{"formula": "CuGa2AsSe2", "sg": "#36", "case": "(100) slab, 11.9 Å film", "xc": "DFT-r2SCAN", "surface energy per unit area [J/m²]": 0.30}
{"formula": "Ca2AuGe2", "sg": "#12", "case": "(010) slab, 8.9 Å film", "xc": "DFT-PBEsol", "surface energy per unit area [J/m²]": 1.10}
{"formula": "Ca2SiO4", "sg": "#15", "case": "(001) slab, 5.9 Å film", "xc": "r²SCAN+rVV10", "remark": "doubtful: it includes the strain energy of another functional's geometry", "surface energy per unit area [J/m²]": 0.88}
{"formula": "SrPtAuSn2", "sg": "P4/nmm", "case": "(100) surface, 7.0 Å film", "xc": "PET-OMAD-S (machine-learned potential)", "remark": "doubtful: the cell's symmetry or starting geometry may have kept it from a lower structure", "surface energy per unit area [J/m²]": 0.76}
{"formula": "Pt4NiCu5", "sg": "C2/m", "case": "(100) surface, 13.0 Å film", "xc": "DFT-HSE06", "remark": "doubtful: it includes the strain energy of another functional's geometry", "surface energy per unit area [J/m²]": 1.70}
{"formula": "RbMgBi", "sg": "#129", "case": "(100) slab, 12.4 Å film", "xc": "DFT-HSE06", "surface energy per unit area [J/m²]": 0.37}
{"formula": "Pt2Zn4AlSi", "sg": "P-6m2", "case": "(11-20) surface, 8.4 Å film", "xc": "DFT-HSE06", "remark": "doubtful: it includes the strain energy of another functional's geometry", "surface energy per unit area [J/m²]": 1.29}
{"formula": "Pt5Al", "sg": "#189", "case": "(10-10) slab, 16.6 Å film", "xc": "DFT-r2SCAN", "surface energy per unit area [J/m²]": 1.98}